Calculated properties

r2SCAN+rVV10//rev-vdW-DF2 run on bond scission of adsorbed C2H6 that gives C2H5* and H* on molybdenum (110) (remark: the same calculation in rev-vdW-DF2 missed its lab check) finished: activation energy from the adsorbed reactant = 0.63 eV, saddle-point energy with respect to the gaseous reactant = 0.31 eV